At the PET-OMat-S (machine-learned potential) level, BiO2 in P42/mnm (+3.6% strain along [001], no Poisson relaxation) shows a strain energy E_s of 15.09 meV per atom and a uniaxial stress (+ tensile, − compressive) of 8.062 GPa.
At the PBEsol+SOC level, a nanosheet of WSeTe (both in-plane lattice constants changed by +1.2%) shows an electron affinity χ of 3.81 eV.
At the PBE level, a nanosheet of NbO2 shows a DOS near E_F (about ±0.2 eV) of 0.749 states/eV per atom.
At the PET-OMAD-S (machine-learned potential) level, AuSbTe2 in R3m shows a volume of 26.3 Å³ per atom.
According to rev-vdW-DF2, AlAg2BC2 in P-6m2 (remark: doubtful: it includes the strain energy of another functional's geometry) has a formation energy from the elements of 0.73 eV per atom.
According to PBEsol, AlFeLa2O6 in P4/mmm (pressure: 20 GPa) has a DOS near E_F (about ±0.2 eV) of 0.232 states/eV per atom and a spin polarization P close to the Fermi level of -57.47 %.
At the SevenNet-l3i5 (machine-learned potential) level, ZrAgS2 in R3m shows a volume of 19.6 Å³ per atom.
At the PET-OMat-S (machine-learned potential) level, Cu4MoTi in F-43m shows an incompressibility of 153 GPa.
According to EAM (force field), AlCuTi2 in P4/mmm (under +1.8% shear between [001] and [110]) has a strain energy E_s of 0.742 meV per atom and a shearing stress of 0.824 GPa.
At the PET-OMat-S (machine-learned potential) level, ReNiP in P-62m (remark: without LO-TO splitting) shows a top zone-centre optical mode of 435 cm⁻¹.
At the GFN1-xTB (tight binding) level, Ga2In2As3Sb in R3m (-1.5% axial strain in the [0001] direction) shows a volume of 26.5 Å³ per atom.
At the PBE level, face-centered cubic Pb shows an elastic stiffness constant C44 of 16.26 GPa. In experiments on it, the C44 is 15 GPa (cubic, single crystal, 298 K, adiabatic).
At the PBE level, Li2CdMn3O8 in R-3m shows an elastic stiffness constant C33 of 123.5 GPa, an elastic stiffness constant C44 of 26.47 GPa and a largest local magnetic moment (spin contribution) of 2.473 Bohr magnetons.
At the GLLB-SC level, HfSiC2 in P63mc (remark: doubtful) shows a direction-averaged hole mass m_h (harmonic mean) of 1.679 m_0.
According to PET-OMat-S (machine-learned potential), Al2Cu3AgTi2 in Pm (under biaxial strain of -4.5% in the (010) plane, other dimensions fixed) has a strain energy E_s of 57.92 meV per atom and a mean in-plane stress σ_∥ (positive = tensile) of -15.95 GPa.
At the r2SCAN level, Sn5CdMg2O8 in Pm (remark: doubtful: it includes the strain energy of another functional's geometry) shows a formation energy from the elements of -1.67 eV per atom.